First-principles data

compound; symmetry; case; method; theoretical band gap [eV]; measured
anti-CdCl2-type Y2C; -; (10-10) in-plane biaxial strain of +1.5%; DFT-HSE06; 0.0; unstrained Y2C (R-3m): band gap 0 eV (metallic, no gap)
Rn; Fm-3m, #225; -; DFT-PBEsol; 5.0; -
VTiHfTe6; P3m1, #156; +1.6% (0001) biaxial strain, out-of-plane dimension fixed; r2SCAN+D3(BJ); 0.0; -
Pt2Mo; Immm, #71; 12 GPa; DFT-HSE06; 0.0; -
CrNa3I6; P-31c, #163; -; r2SCAN+rVV10; 1.6; -
SnFeAgSe4; Imma, #74; -; TM; 0.0; -
AlB5N3P3; Cm, #8; -; MS-B86bl; 0.0; -
Pt2RhAl3; P4/mmm; -; DFT (LDA); 0.0; -
Cr2Lu2C3; C2/m, #12; (100) in-plane biaxial strain of -0.8%; DFT-PBEsol; 0.0; -
Y2HoO4I; P4/mmm, #123; -; DFT-PBEsol; 0.6; -
beta-cristobalite SiO2; Fd-3m, #227; -; r2SCAN+D3(BJ); 6.1; SiO2 (phase not stated): band gap 9.1 eV (298 K)
ordered Mg0.5Zn1.5BeTe3; P3m1, #156; -; GW (G0W0@r2SCAN); 2.8; -
TaBa2O4; I4/mmm, #139; -; DFT-HSE06; 0.0; -
K2Ga2As3; P21/c; +0.75% uniaxial strain along [100]; DFT-HSE06; 1.8; -
RuMg2H6; Fm-3m, #225; 3 GPa; r2SCAN-L; 3.3; -
ordered Cd0.4Hg0.6Se; I-4m2, #119; -; SG4; 0.0; -
Ni4AgAl5; P4/mmm; -; SCAN; 0.0; -
ordered Ti4FeIn0.5Ga2.5; I4/mmm, #139; -; DFT-PBEsol; 0.0; -
ordered Sn2PbS0.5Te2.5; P3m1, #156; -; DFT-HSE06; 0.4; -
Nb6ON5; I4/mmm, #139; -; DFT-PBEsol; 0.0; -
HoLiO2; R-3m, #166; -; DFT-r2SCAN; 2.4; -
CdAgCuSiSe2Te2; Ama2, #40; -; B1WC; 1.0; -
CuAuY2; Pmc2_1, #26; -; DFT-HSE06; 0.0; -
ZnBr2; -; ultrathin sheet; DFT-PBEsol; 3.5; -